Computed values

[PBEsol] SnPb4S2Te3 (space group I4mm), -0.8% biaxial strain in the (001) plane: E_strain = 1.691 meV/atom, mean biaxial stress (tension positive) = -1.119 GPa
[WC] Ca4Rh2Au2CN (space group I4/mmm): density of states within about 0.2 eV of the Fermi energy = 0.271 states/eV per atom
[PBEsol] Fe3CoMn2 (space group C2/m) (remark: doubtful): polycrystalline longitudinal elastic wave velocity vl = 6.696 km/s, transverse elastic wave velocity in the polycrystal = 4.060 km/s, Debye temperature derived from elastic moduli = 612.9 K
[BLYP] MgIn2SnN4 (space group I-42m): volume per atom = 16 Å^3/atom
[PBEsol] Ti2CoNi (space group I4/mmm): E_form = -0.2 eV atom⁻¹
[PBEsol] Ti2HfIr2CoAl2 (space group P-4m2): volume per atom = 15 Å^3/atom
[rev-vdW-DF2] MgSn3O4 (space group P4mm), P = 2 GPa: CBM effective mass = 0.40 m₀
[PBEsol] Zr4TaC3N2 (space group R-3m): volume per atom = 12 Å^3/atom
[PET-MAD-S 1.6 (machine-learned potential)] Sc5Sb4S (space group Immm), -2.4% uniaxial strain along [010]: volume per atom = 24 Å^3/atom
[r2SCAN+rVV10] Y2ScZn6Al6 (space group Fmmm): volume per atom = 18 Å^3/atom
[PBEsol+SOC] FeTi2Si2 (space group P4/mbm), +1.5% isotropic strain within the (100) plane: density of states within about 0.2 eV of the Fermi energy = 0.676 states/eV per atom, maximum site-projected spin moment = 0.866 Bohr magnetons, maximum magnitude of the site-projected orbital moment = 0.014 Bohr magnetons
[HSE06] Ba3Sb2P4 (space group C2/c): calculated E_gap = 0.6 eV
[PBEsol] CoAgCuAl (space group Pmmm), on the lattice of PtAgCuAl: net magnetic moment μ = 0.0 μB/atom
[HSEsol] In8N3As4Sb (space group P3m1): calculated E_gap = 0.0 eV
[r2SCAN+D3(BJ)] LaZnGeI (space group R-3m): CBM effective mass = 0.57 m₀
[r2SCAN] In4SnSe8 (space group R3m), under uniaxial strain of +3% in the [1-100] direction: volume per atom = 28 Å^3/atom
[r2SCAN+D3(BJ)] CuAs2O6 (space group P-1), under uniaxial strain of -1.6% in the [010] direction: net magnetic moment μ = 0.1 μB/atom
[PBEsol] Zr2TiPt4Si4 (space group Immm), under uniaxial strain of -1.2% in the [010] direction: density of states within about 0.4 eV of the Fermi energy = 0.391 states/eV per atom, E_strain = 1.726 meV/atom, applied uniaxial stress (σ > 0 for tension) = -2.920 GPa
[r2SCAN] Hf3Fe4In (space group R-3m): density ρ = 12.11 g/cc, average distance from each atom to its closest neighbor = 2.647 Å, unit-cell parameter a = 4.393 Å, lattice parameter c = 21.51 Å, ⟨d⟩ from the In site to its 8 NNs = 2.721 Å
[AM05] MgPd3Cu2 (space group P-3m1), (10-10) in-plane biaxial strain of +4.5%, no out-of-plane cell relaxation: calculated E_gap = 0.0 eV
[TASK] PdAgBr6 (space group C2/m), +1% isotropic strain within the (001) plane: calculated E_gap = 0.0 eV
[HSE06+D3] C6H16O14 (space group P-1), P = 8 GPa: calculated minimum vertical band gap = 7.764 eV
[PBEsol] WMnFeGa (space group P4222), P = 10 GPa: density of states within about 0.4 eV of the Fermi energy = 0.567 states/eV per atom
[PBEsol] RbMnCl3 (space group Pm-3m): G_VRH = 19.49 GPa, Young's modulus (Voigt–Reuss–Hill average) = 49.86 GPa, maximum site-projected spin moment = 4.284 Bohr magnetons, isotropic Poisson ratio (VRH) = 0.279, polycrystalline longitudinal elastic wave velocity vl = 4.341 km/s, transverse elastic wave velocity in the polycrystal = 2.404 km/s [experiment: RbMnCl3 (phase not stated): ordered moment 4.2 μB (for Mn, 4.2 K, from (102) magnetic line, neutron diffraction)]